First-principles data

According to PET-OMat-S (machine-learned potential), the potassium manganese bismuth chloride KMnBiCl₆ in P312 has a lowest q = 0 optical phonon frequency ν_opt (minus sign if imaginary) of 39.36 cm⁻¹.